DFT results

HSE06 + one-dimensional multiphonon theory run on zinc-blende SiGe (F-43m), Ga on Si's site next to a vacancy of Si, an ordered alloy, net spin 0 μB at charge +1 and 1 μB at charge 0 (remark: the same atoms are lower as another defect; the carrier changes its orbital on the way; such values missed their lab check badly, and real capture can be far faster) finished: direct multiphonon capture cross-section at 300 K (hole capture at charge 0) = 4.5e-14 cm², direct multiphonon capture cross-section at 150 K (hole capture at charge 0) = 8.7e-14 cm², direct multiphonon capture cross-section at 450 K (hole capture at charge 0) = 3e-14 cm², direct multiphonon capture coefficient at 300 K (hole capture at charge 0) = 7.7e-07 cm³/s, activation energy of the capture cross-section near 300 K (hole capture at charge 0) = -0.03 eV
optB88-vdW//rev-vdW-DF2 run on AlCl-covered Rh(211), 1.07 nm² surface supercell (remark: not checked against measurements; at best metastable in rev-vdW-DF2) finished: mean adsorption energy per adsorbate (negative if bound) (5.6 per nm²) = -3.76 eV, mean adsorption energy per adsorbate (negative if bound) (14.1 per nm²) = -2.91 eV
RPBE at r²SCAN's lattice run on α-Al2O3 (R-3c, no. 167), H in an interstitial position neighboring Mg replacing Al (H_{i}–Mg_{Al}), defect charge +2, C1 point symmetry finished: bond length H-O (at the defect) = 1.005 Å, distance H···O (to the nearest acceptor that the defect's H faces) = 1.654 Å
CCSD(T)//ωB97X-D3(BJ) run on ligand redistribution RhCl3(g) + BH3(g) → RhHCl2(g) + BH2Cl(g) (remark: not checked against measurements; a ground state's spin is unsure; part of the path wasn't followed, so the barrier may be higher; its basis overbinds saddles with such heavy atoms, so the barrier is probably too low) finished: transition-state enthalpy at 298 K (relative to the separated reactants, triplet path) = -60.6 kJ/mol
hybrid DFT (HSE06) run on 4H-SiC, C self-interstitial (C_{i}), N↑ − N↓ equivalent to 1 μB at q = -1 and 0 μB at q = -2 (remark: such values missed their lab check) finished: emission width at 0 K (hole capture at charge -2) = 0.42 eV
B3LYP-D4/C-PCM with no outer waters run on CH2O2 molecule in water, singlet, protonated at carboxyl O; ligand, in any protonation state: formate finished: highest harmonic wavenumber = 3670 cm-1
ωB97M-V/SMD//B3LYP-D4 run on HF-induced Si–C bond rupture in Si(CH2SiH3)(OH)2-CH2SiH3 (a molecular model of SiC or SiCO) in aqueous media, 3 additional explicit water molecules, 1 M etchant, dissociative pathway (remark: this method missed its lab check; the change with temperature is unreliable) finished: Gibbs energy barrier at 80 °C (largest rise from the reactants or any minimum reached first) = 156.8 kJ/mol, log10 of the Eyring rate per bond in s⁻¹ (80 °C, 1 mol/L of etchant) = -10.3
r²SCAN+rVV10 on r²SCAN geometries run on interstitial Mo in amorphous La2O3, q = +2, midgap Fermi level, mean over the most stable site in each supercell (remark: not checked against measurements; a learned potential made the glass; charge or spin leaves the guest in some cells; the glass settled further in some cells) finished: solution energy (against bulk Mo) = 1.17 eV, solution energy (against a free Mo atom) = -4.82 eV
HSE06 + Boltzmann transport with a constant mean free path run on intermetallic LiPtGa2 (Fm-3m, no. 225), r²SCAN geometry (remark: the same calculation in r2SCAN missed its lab check) finished: ordinary weak-field Hall coefficient at 295 K (negative if electron-like) = 2.44 ×10⁻¹⁰ m³/C
ωB97M-V//ωB97X-D3(BJ) run on gas-phase DEA reaction MoClBr + e⁻ → MoBr + Cl⁻ (remark: not checked against measurements) finished: thermochemical threshold energy at 0 K = 0.31 eV
B3LYP-D4/C-PCM run on third saddle point on the path by which HF cleaves the Si–N bond of the silicon nitride model compound Si(NH2)2F-NHSiH3 in water, 2 further explicit waters, etchant at 1 mol/L, associative path; at this point: H transfer finished: Si-N distance (bond to the leaving group) = 1.901 Å, magnitude of the imaginary frequency = 326 cm-1
r²SCAN+rVV10 run on initially bare wurtzite ZnO(10-10), after replacing 3.0 O per nm² by 2 Br each, 1.34 nm² cell (remark: a rebuilt layer, which a real surface needn't reach; from a provisional projection) finished: mean ICOHP of the intact back bonds to O before the modification (surface Zn bonded to 1 Br of the added atoms) = -2.17 eV, mean ICOHP of the intact back bonds to O after the modification (surface Zn bonded to 1 Br of the added atoms) = -2.13 eV
rev-vdW-DF2 run on the reaction Mo(N(CH3)2)4(g) + Si2H6(g) → MoSi2(s) + 4 CH3NCH2(g) + 5 H2(g) (remark: this method missed its lab check, putting depositions too far uphill) finished: electronic reaction energy = 1.30 eV, reaction free energy with each gas at 1 bar (200 °C) = -3.82 eV, reaction free energy with each gas at 1 bar (300 °C) = -4.73 eV, reaction free energy with each gas at 1 bar (400 °C) = -5.64 eV
HSE06 on r²SCAN geometries run on amorphous InGaO_x (In/Ga = 2/1), In atom (bonded to 4 O; 3.22 Å from the defect) at an O vacancy holding one H (charge +1; as H on metal; the missing O was bonded to 3 In and 1 Ga; nearest metals In at 2.1 Å, Ga at 2.1 Å, In at 2.4 Å, In at 2.6 Å and In at 3.3 Å) (remark: such values missed their lab check, which had only other elements; a learned potential made the glass) finished: quadrupole coupling C_Q of ¹¹⁵In = 117 MHz
DFT-PBEsol run on Ti segregated at the Σ7 (21-30)[0001] symmetric tilt grain boundary in hcp Ru, one segregated atom for every 0.61 nm² of boundary (remark: only its sign in r2SCAN was checked against measurements; the host has moments that may be an artifact) finished: Rice-Wang change in the work of separation per solute atom (negative if embrittling) (solute at its most stable site on either fracture surface) = -0.10 eV
harmonic transition-state theory on rev-vdW-DF2 run on reaction Al(CH3CH(CH2)CH3)(N(CH3)2)* → Al(CH3CH(CH2)CH3)* + N(CH3)2* on Al-terminated Al3Ta(110) (remark: this method missed its lab check on barriers) finished: log10 of the forward rate constant in s⁻¹ (200 °C) = 3.0, log10 of the forward rate constant in s⁻¹ (300 °C) = 4.8, log10 of the forward rate constant in s⁻¹ (400 °C) = 6.1, log10 of the backward rate constant in s⁻¹ (300 °C, per site at unit coverages) = 9.1